formula  symmetry  case  theory  remark  result  experiment
La-doped wurtzite AlN with La on 33.3% of cation sites  -  (0001) film at +1% biaxial strain, one quasi-random Al32La16N48 cell  r2SCAN+rVV10  -  ECN(Al) 3.9; mean bond length at Al sites 1.937 Å; ECN(La) 4.0; mean bond length at La sites 2.379 Å; ECN(N) 3.0; mean bond length at N sites 1.962 Å  -
asymmetric 61.9° grain boundary (1 -5 5)/(-7 -1 1) (Σ17) in fluorite CoSi2  -  -  LAK + Landauer transport  the same calculation in r2SCAN missed its lab check on pure metals' clean boundaries; may depend on the cell's size; a form of nearly equal energy has another resistance; may not be converged  specific resistance (resistance × area) 3.09 fΩ m²; mean reflection coefficient for electrons arriving from the (1 -5 5) grain 71.1 %; mean reflection coefficient for electrons arriving from the (-7 -1 1) grain 70.7 %; ballistic Landauer conductance per unit area 0.2296 ×10¹⁵ S/m²  -
bare Cu(111)  -  reaction MoO2Cl2 → MoO2Cl* + Cl* at a full inhibitor layer of acetylacetone (enol) (bound by Hacac → C5H7O2* + ½ H2; 2.7 per nm²), less one molecule per cell,, 1.48 nm² cell, gas at 10 Pa  transition-state theory on r2SCAN+rVV10  not checked against measurements; from a constrained structure, not a true saddle; the inhibitors move aside, over an unknown barrier; the product can fall back, so it assumes a further step that takes 1 s; with estimated vibrations  log10 of the net rate per site in s⁻¹ at 250 °C, for this reaction in the absence of competing ones 3.6; log10 of the net rate per site in s⁻¹ at 400 °C, for this reaction in the absence of competing ones 3.0; log10 of the net rate per site in s⁻¹ at 550 °C, for this reaction in the absence of competing ones 0.9  -
gas-phase dissociation PH(tBu)⁺ (rearranged) → P(tBu)⁺ (rearranged) + H  -  -  ωB97M-V//ωB97X-D3(BJ)  not checked against measurements  ΔE_diss(0 K) 3.58 eV  -
charge-compensated Zn-doped tetragonal ZrO2 (P42/nmc) with Zn on 3.12% of cation sites and vacancies on 1.56% of O sites  -  stress-free, one quasi-random Zr31ZnO63 cell  DFT (LDA)  not checked against measurements  pseudocubic lattice parameter, shortest axis 5.033 Å; intermediate axis length of the pseudocubic unit cell 5.033 Å; largest pseudocubic lattice parameter 5.103 Å  -
substitutional P on the Ni site at the Σ3 (112)[1-10] symmetric tilt grain boundary of CsCl-type NiAl  -  one solute atom per 0.80 nm²  DFT (r2SCAN)  not checked against measurements  Rice-Wang change in cleavage work per impurity atom (negative when embrittling), impurity at its minimum-energy site on either cleaved surface -2.57 eV; change in ideal work of separation per area, solute in its most stable free-surface site on either side -0.51 J/m²; E_seg^FS (substitutional in bulk NiAl → lowest-energy site on either fracture surface, negative = bound) -3.37 eV  -
V_O in a-In-Ga-Zn-O (In:Ga:Zn = 5:1:6)  -  162-atom sample no. 4, Fermi level at the conduction band minimum, against ½O2  DFT (r2SCAN)  a learned potential made the glass; not checked against measurements  E_f + Em (lowest formation energy, long-range migration barrier), q = +2 3.22 eV  -
gas-phase dissociative ionization e⁻ + SnMe2I → SnMe2 + I⁺ + 2 e⁻  -  -  r2SCAN-D4//ωB97X-D3(BJ)  not checked against measurements  reaction threshold energy from thermochemistry at 0 K 12.40 eV  -
Si (elemental silicon)  -  Co interstitial, net spin 2 μB at charge +1 and 1 μB at charge 0  DD-r2SCAN  the spin is unsure  (1+/0) defect level above the top of the valence band 0.99 eV; (1+/0) defect level below the bottom of the conduction band 0.16 eV  Si (Fd-3m): defect level above the valence band 0.31 eV (for Co, donor, assigned to interstitial Co, site assignment unconfirmed)
a-In–Ga–Zn–O with cation ratio In:Ga:Zn = 1:4:1  -  O atom (bonded to 1 Ga and 2 Zn; 2.68 Å from the defect) at interstitial H (charge -1; as H on metal; nearest metals Ga at 1.6 Å, Zn at 2.5 Å, Ga at 2.7 Å, In at 2.9 Å and In at 3.3 Å)  HSE06 on r2SCAN geometries  such values missed their lab check; a learned potential made the glass; usually not the lowest form at this charge  ¹⁷O QCC (C_Q) 5.66 MHz  -
niobium at the coincidence-lattice interface of copper (111) with the (0001) face of β-phase Si3N4  -  one solute atom per 0.50 nm², matched at 9:1 surface cells, rotated by 0°, Si3N4 strained by -0.3% and -0.3%  DFT (r2SCAN)  this method missed its lab check; an idealized interface, with no sites tried inside the Si3N4; the conductor would break within itself first; the fracture surfaces are metastable; includes a transfer of charge that parted faces wouldn't have  effect of solute on work of separation, per solute atom, Rice-Wang (positive = cohesion-enhancing, negative = embrittling), Si3N4-side fracture surface carrying the solute -0.92 eV; change in ideal work of separation per unit area on solute segregation, solute remaining on the Si3N4 surface -0.30 J/m²  -
a-Al2O3 (7.2 OH/nm²)  -  N atom (bonded to H, N and C; donating an H bond to O) of intact adsorbed benzotriazole, coverage 0.90 per nm²  r2SCAN ΔSCF on r2SCAN+rVV10 geometries  not checked against measurements; one small patch, and a learned potential made the glass; the surface is metastable, as it has a lower form  core-level N 1s binding-energy shift (relative to N bonded to H, C and N in gaseous benzotriazole) -0.56 eV; initial-state part of the N 1s shift (relative to N bonded to H, C and N in gaseous benzotriazole) 0.51 eV; final-state (screening) part of the N 1s shift (relative to N bonded to H, C and N in gaseous benzotriazole) -1.07 eV  -
dissociative electron ionisation of an isolated ReBr5 molecule into ReBr4⁺, atomic bromine and 2 outgoing electrons  -  -  ωB97M-V//ωB97X-D3(BJ)  not checked against measurements  reaction threshold energy from thermochemistry at 0 K 9.85 eV  -
zinc-blende GaAs  F-43m  vacancy of As next to a vacancy of Ga, charge +1, spin 1/2, about Cs symmetry, nucleus: As with 4 Ga at 2.45 to 2.47 Å, 4.08 Å from the atom with the most spin, mean of 2 alike  r2SCAN on HSE06 geometries  sensitive to the k-mesh  arsenic-75 quadrupolar coupling constant CQ 15.4 MHz; spin density integrated over the atom's Voronoi cell 0.045 electrons  -
α-germanium(II) telluride  -  B on the Ge site  DD-RSH-CAM  spin-orbit coupling matters here, and is left out; a charge may not be stable; this method missed its lab check  (1+/0) defect level above the top of the valence band 0.32 eV; (1+/0) defect level below the bottom of the conduction band 0.23 eV; (0/1-) defect level above the top of the valence band 0.47 eV; (0/1-) defect level below the bottom of the conduction band 0.08 eV  -
the reaction SiCl* → Cl* + Si* on Si-terminated MnP-type RhSi(011) (axes b < a < c)  -  -  RPBE//rev-vdW-DF2  -  Ea from the adsorbed reactant 0.49 eV  -